r2SCAN+rVV10 run on 2H-MoTe2 in P63/mmc, interstitial O (remark: the spin is unsure; a lower state may be missing) finished: unpaired-spin count for q = 0 = 0.0, unpaired-spin count for q = -1 = 1, O site-projected magnetic moment inside the PAW augmentation sphere, defect charge -1 = 0.00 Bohr magnetons
r2SCAN on HSE06 geometries run on wurtzite ZnO in P63mc, Re on Zn's site, charge +3, spin 1, about C3v symmetry, nucleus: O with 1 Re at 2.00 Å and 3 Zn at 2.09 Å, 2.0 Å from the atom with the most spin finished: C_Q(¹⁷O) = -2.44 MHz, spin density integrated over the atom's Voronoi cell = 0.127 electrons
HSE06 run on zinc-blende SiC, C self-interstitial (C(i)), spin magnetic moments of 0 and 1 μB in charge states +2 and +1, respectively finished: generalised configuration coordinate offset ΔQ between the +2 and +1 charge states = 1.08 amu^½ Å, peak atomic displacement for the +2/+1 charge-state pair = 0.08 Å
PBEsol (partly with r2SCAN force constants) + T-matrix run on monoclinic HfO2, interstitial Cu atom (Cu(i)), charge state +1 (remark: not checked against measurements; the defect's scattering is probably a little low; a charged defect's resonance can depend on the cell's size; the host's anharmonic force constants fit less well than usual) finished: first (lowest) phonon-scattering resonance frequency, from phase shifts, whether sharp or broad = 1.6 THz
HSE06+rVV10 on r2SCAN+rVV10 geometries run on Mg single atom + V_Se(top) + V_Se(bottom), nearest pair, in free-standing 1T-HfSe2 monolayer, as adsorbed, periodic sheet model with 46 atoms (remark: the spin state depends on the k-mesh) finished: E_HOMO vs. vacuum level on the side with the atom = -4.67 eV, LUMO level, with the atom-side vacuum level as zero = -4.35 eV
HSE06 run on quartz (SiO2) in P3221, Mg–K defect pair (Mg(Si)–K(i)), charge 0, spin 1/2, about C1 symmetry, nucleus: O with 2 Si at 1.62 Å, 2.54 Å from the atom with the most spin (remark: HSE06, which gave the structure, may spread the hole too far) finished: oxygen-17 hyperfine interaction tensor eigenvalue closest to zero = 0.18 MHz, ¹⁷O A-tensor eigenvalue of intermediate magnitude = 0.27 MHz, oxygen-17 hyperfine interaction tensor eigenvalue farthest from zero = -22.3 MHz, core-polarisation term of the isotropic ¹⁷O HFCC = 6.01 MHz
HSE06 run on alpha-Al2O3 in R-3c, Li on Al's site, net spin 1 μB at charge -1 and 0 μB at charge -2 finished: generalised configuration coordinate offset ΔQ between the -1 and -2 charge states = 1.51 amu^½ Å, peak atomic displacement for the -1/-2 charge-state pair = 0.16 Å
r2SCAN run on amorphous In-Zn oxide (In:Zn = 1:1), O atom (bonded to 1 In and 3 Zn; 2.64 Å from the defect) at an O vacancy (charge 0; the missing O was bonded to 2 In and 2 Zn; nearest metals In at 1.4 Å, Zn at 1.7 Å, In at 2.6 Å, Zn at 2.7 Å and Zn at 3.0 Å) (remark: not checked against measurements; a learned potential made the glass; it may ionize in a larger cell; with the core hole its sign may differ) finished: initial-state ΔBE(O 1s) vs. the O mean in the defect-free film = 0.29 eV, defect-induced initial-state shift in the O 1s binding energy of the same atom = 0.16 eV
r2SCAN with HSE06 band edges run on zinc-blende BP in F-43m, Ag on B's site (remark: a further charge may be stable) finished: highest stable defect charge state = 1 e, lowest stable net charge = -1 e
HSE06 run on one F atom replacing one O atom in amorphous Ga-Zn oxide (Ga:Zn atomic ratio 5:1), mean of 4 sites, coordination of the replaced O: 2 Ga + 1 Zn (remark: a learned potential made the glass; not checked against measurements) finished: Fermi level, counted upwards from the conduction band minimum, at which the ion takes two electrons and parts into a neutral O vacancy and a distant ion (charge +1) = -0.14 eV
HSE06 run on ZnInGaO4 in R3m, Mg dopant on an In site (Mg(In)), using elemental reference phases for the atomic chemical potentials (remark: not checked against measurements) finished: energy of formation for net charge +1 with the electron chemical potential at the VBM = -0.14 eV
HSE06 run on wurtzite BeO, Li–Li defect pair (Li(Be)–Li(Be)), energetically preferred configuration in each charge state (remark: not checked against measurements) finished: Ω_rel for q = +1 with E_F at the valence-band maximum = 12.2 Å³, relaxation volume for q = +1, E_F at the CBM = 20.2 Å³, strain derivative of the defect formation energy, dE_f/dε, for biaxial tension in the (001) plane, q = +1, E_F at the VBM = -167 meV/%, strain derivative of the defect formation energy for uniaxial stress along [100] (tensile strain positive), charge state +1, E_F at the VBM, minimum over defect orientations = -126 meV/%, max ∂E_form/∂ε for [100] uniaxial stress, tension positive, maximum taken over orientations, charge state q = +1, ε_F = VBM = 42 meV/%
r2SCAN run on Mo3Si in Pm-3n, Na migration by the interstitial mechanism (remark: not checked against measurements) finished: 3D migration barrier = 0.55 eV, formation energy of the highest transition state for Na migration, referenced to bulk Na = 10.17 eV
r2SCAN on r2SCAN+rVV10 geometries run on Si(100)-(2×1), with one H on each dimer atom, surface Si atom (bonded to 3 Si, and to Ni of the adsorbate; 0.1 Å below the adsorbate-free surface's top heavy atom) beside the adsorbed product of the step Si-H* + Ni(acac)2 → Si-Ni(acac)* + Hacac, coverage 0.85 per nm² (remark: the product may have lower forms) finished: initial-state Bader charge of Si (no core hole) = 0.36 e, Bader charge of Si with the core hole (hole charge included) = -0.98 e
optB86b-vdW on r2SCAN geometries run on Nb2N in P-31m, Be dopant on a Nb site (Be(Nb)) (remark: not checked against measurements) finished: heat of solution of beryllium (references: bulk Be and bulk Nb) = 2.38 eV
r2SCAN on HSE06 geometries run on β-Si3N4, Nb dopant on a Si site (Nb(Si)), charge -1, spin 1, about Cs symmetry, nucleus: Nb with 5 N at 1.96 to 2.60 Å, part of the defect and with the most spin finished: spin density integrated over the atom's Voronoi cell = 1.346 electrons
r2SCAN+rVV10//rev-vdW-DF2 run on Mo(CH2CHCH2)Cp(CO)2 adsorbed on Mo(321) precovered with 1.8 CH2CHCH2 per nm², slab cell with a surface area of 1.67 nm² (remark: the same calculation in rev-vdW-DF2 missed its lab check on clean surfaces; the layer rearranges into a higher form than its reference, and a lower one may exist; an adsorbate's ring lies on the surface, and has nearly left its metal; an adsorbed state may be short-lived; the search may have missed a lower arrangement of the layer) finished: change in adsorbate binding energy from the clean surface (positive = weakened, negative = strengthened) = 0.50 eV
rev-vdW-DF2//r2SCAN+rVV10 run on Ta-terminated θ-TaN(0001) surface, free of adsorbates, etch step ClF3(g) → Cl (on 3 Ta) + 3 F (each on 3 Ta) (ClF3 breaking its Cl-F bond), 0.89 nm² slab cell (remark: not checked against measurements; its electronic state is in doubt; the surface is metastable, as it has a lower form) finished: reaction energy referenced to the separated reactants = -15.64 eV
r2SCAN run on InAlP2 (P-4m2) with Zn on 12.5% of the Al sites (1.4×10²¹ cm⁻³), ordered alloy, periodic array of neutral dopants, at the undoped r2SCAN lattice, no spin-orbit coupling (remark: not checked against measurements) finished: band velocity renormalization v/v_undoped at the Fermi surface (corrected for Brillouin-zone folding) = 1.03, spectral weight of the band crossing E_F after unfolding = 76 %, Zn character of the band at the Fermi surface = 4.5 %, site-projected band weight at the Fermi surface (replaced atom, before doping) = 0.7 %
LAK on r2SCAN geometries run on amorphous In-Ga mixed oxide with a molar In-to-Ga ratio of 2:1, In atom (bonded to 6 O; 3.70 Å from the defect) at an O vacancy (charge +2; the missing O was bonded to 2 In and 1 Ga; nearest metals Ga at 2.6 Å, In at 2.6 Å, In at 2.8 Å, In at 3.2 Å and In at 3.4 Å) (remark: such values missed their lab check, which had only other elements; a learned potential made the glass; includes a lasting rearrangement of the glass) finished: nuclear quadrupole interaction constant C_Q(¹¹⁵In) = 201 MHz
LAK on r2SCAN geometries run on amorphous In2O3 (a-In2O3), In atom (bonded to 4 O and 1 H; to 5 O without the defect; 2.13 Å from the defect) at two interstitial H from a split H2 (charge 0; as one H on metal and a hydroxyl; the metals nearest to either H are In at 1.9 Å, In at 2.1 Å, In at 2.6 Å, In at 2.6 Å and In at 3.1 Å) (remark: such values missed their lab check, which had only other elements; a learned potential made the glass; includes a lasting rearrangement of the glass; the sign means little, as η is near 1) finished: nuclear quadrupole interaction constant C_Q(¹¹⁵In) = 264 MHz
r2SCAN on r2SCAN+rVV10 geometries run on a free-standing (112) film of 8 cation layers cut from tetragonal (P42/nmc) ZrO2, indexed on a 3.6 × 3.6 × 5.2 Å cell, with 1 H2O taken up on each face per 37 Å² cell (remark: the same calculation in r2SCAN+rVV10 missed its lab check; the bare film is only metastable; it may have no barrier to the lower form; only metastable) finished: mean H2O uptake energy per molecule, relative to the adsorbate-free film (negative if downhill) = -2.212 eV
TASK on r2SCAN geometries run on cubic SrTiO3:F (Pm-3m) with F_O on 1.23% of O sites, 6.2×10²⁰ cm⁻³, neutral dopants in a periodic supercell, undoped r2SCAN lattice parameters, without SOC (remark: not checked against measurements; forms that distort the whole host were lower) finished: penetration of the Fermi level into the rigid conduction band of the undoped host filled with as many electrons = 0.102 eV, Fermi-level density of states N(E_F) for the same number of electrons in rigid host bands = 1e+22 per eV per cm³
r2SCAN run on AuAl2 in Fm-3m, Pt on Au's site finished: Pt Bader charge = -4.50 e, μ(Pt) = 0 Bohr magnetons, V_rel = -2.4 Å³, minimum Pt-Al distance = 2.55 Å